Calculated properties

harmonic transition-state theory on r2SCAN+rVV10//rev-vdW-DF2 predicts that the reaction Ru(cymene)* → Ru(cyclo[C(CH(CH3)2)CHCHC(CH2)CHCH])* + H* on Ru(0001) (cymene: p-cymene) (remark: the same calculation in rev-vdW-DF2 missed its lab check on barriers; an adsorbate's ring lies on the surface, and has nearly left its metal) has a log10 of the backward rate constant in site⁻¹ s⁻¹ at 300 °C and unit coverages of -0.2.

harmonic transition-state theory on optB88-vdW//rev-vdW-DF2 gives Al(N(CH3)2)(Cp)(ads) → Al(N(CH3)2)(ads) + Cp(ads) on NiAl(100) (Al termination) (remark: the same calculation in rev-vdW-DF2 missed its lab check on barriers; the saddle is mainly another motion than the bond's breaking) a log10 of the backward rate constant in site⁻¹ s⁻¹ at 300 °C and unit coverages of 1.0.